DFT results

formula; space group; functional; result
LiSm2FeO6; R-3; r2SCAN+U; "electron mass (in the ab plane) 5.1 m_e; electron mass (along c) 2.0 m_e"
Ca2AgTaO6 (calcium silver tantalum oxide); P21/m, no. 11; r²SCAN; "electron mass (along b) 1.0 m_e; electron mass (at 6° from [101]) 1.5 m_e; electron mass (at 5° from [10−1]) 5.3 m_e"
KBa2CoO4 (potassium barium cobalt oxide); I4/mmm, no. 139; r2SCAN+U; electron mass (in the ab plane) 21 m_e
Cl2 F4 Na2 Tc1; C2/m, no. 12; r²SCAN; "electron mass (at 22° from the normal to the bc plane) 5.4 m_e; electron mass (along b) 11 m_e"
Cs3AlSb2; Ibam; r2SCAN+rVV10; "electron mass (along a) 0.20 m_e; electron mass (along b) 0.27 m_e; electron mass (along c) 0.30 m_e"
As1 H1 La2 O1; I-4m2, no. 119; r²SCAN; "electron mass (in the ab plane) 0.62 m_e; electron mass (along c) 0.49 m_e"
La3GaTe6 (lanthanum gallium telluride); Cmc21, no. 36; r2SCAN+rVV10; "electron mass (along c) 0.49 m_e; electron mass (along a) 0.67 m_e; electron mass (along b) 1.2 m_e"
KAgPuS3 (potassium silver plutonium sulfide); P21/m, no. 11; r2SCAN+rVV10; electron mass (along [101]) 23 m_e
At2 Sn1 Sr3; Immm, no. 71; r2SCAN+rVV10; "electron mass (along a) 0.17 m_e; electron mass (along c) 0.26 m_e; electron mass (along b) 0.52 m_e"
SrYAgTe3 (strontium yttrium silver telluride); P21/m, no. 11; r2SCAN+rVV10; "electron mass (along b) 0.28 m_e; electron mass (at 3° from a) 0.31 m_e; electron mass (at 3° from the normal to the ab plane) 3.8 m_e"
F8 Fe5 O2; P21/c, no. 14; r2SCAN+U; electron mass (along b) 19 m_e
SrMg2N2 (strontium magnesium nitride); P-3m1, no. 164; r²SCAN; "electron mass (in the ab plane) 0.36 m_e; electron mass (along c) 0.49 m_e"